formula & space group & system & method & result \\
\hline
tetragonal ScCuSe2 & P-421m & - & GW (G0W0 from r2SCAN) & calculated smallest direct gap 1.589 eV \\
Cs2HgF5 & P4/mmm & - & AM05 & density of states within about 0.2 eV of the Fermi level 0.776 states/eV per atom \\
orthorhombic Ta2NbCN2 & Ama2 & - & SevenNet-l3i5 (machine-learned potential) & lowest optical phonon at the zone centre (negative if imaginary) 103.9 cm⁻¹ \\
gamma-GaSe & R3m & +4.5% shear strain between [11-20] and [1-100] & rVV10 & lowest optical phonon at the zone centre (negative if imaginary) 53.95 cm⁻¹ \\